Simulation summary

Mo [Im-3m, No. 229], Mn–Mn solute pair (both atoms on Mo lattice sites), supercell size: 108 sites; r2SCAN (remark: this method missed its lab check on indium's pairs in Cu and Ag; the functionals find different magnetic states; this functional magnetizes the host in some of these cells, perhaps spuriously); binding energy (most stable structure identified, positive for attraction and negative for repulsion) 0.053 eV
Ru [P63/mmc, No. 194], pair of substitutional molybdenum (replacing ruthenium) and interstitial oxygen atoms, 96-site supercell, pair separation 2.78 Å, 3 common host neighbors, O coordinated by 4 Ru; r2SCAN (remark: not checked against measurements); binding energy Eb (positive values indicate an attractive interaction) -0.005 eV
Al [Fm-3m, No. 225], pair of substitutional manganese (replacing aluminum) and interstitial oxygen atoms, supercell size: 108 sites; RPBE on rescaled r2SCAN geometries (remark: not checked against measurements; may not be converged with the k-mesh); binding energy (most stable structure identified, positive for attraction and negative for repulsion) 0.026 eV
Rh [Fm-3m, No. 225], pair of substitutional titanium (replacing rhodium) and interstitial nitrogen atoms, supercell size: 108 sites; PBEsol on rescaled r2SCAN geometries (remark: not checked against measurements; the interaction reaches far, so further shells and periodic images may matter); binding energy (most stable structure identified, positive for attraction and negative for repulsion) 0.406 eV